Computed values

| crystal | symmetry | functional | remark | net spin moment [μB/atom] |
|---|---|---|---|---|
| cubic Sr4Ga4Al3Ge16 | P-43n, #218 | r2SCAN meta-GGA | - | 0.00 |
| monoclinic B6O7N5H11 | P21, #4 | HSE06+D3 | - | 0.00 |
| triclinic GaP3N6 | P1, #1 | r2SCAN meta-GGA | - | 0.00 |
| Tm2BeB3C2 | Amm2 | r2SCAN meta-GGA | 4f moments left out | 0.00 |
| Au6Sn5 | C2/c | r2SCAN meta-GGA | - | 0.00 |
| tetragonal Pt2TiO6 | P42/mnm, #136 | r2SCAN meta-GGA | - | 0.00 |
| VO2 | I-4m2 | r2SCAN meta-GGA | - | 0.00 |
| hexagonal PtSe2 (platinum diselenide) | P63/m, #176 | HSE06 hybrid DFT | - | 0.00 |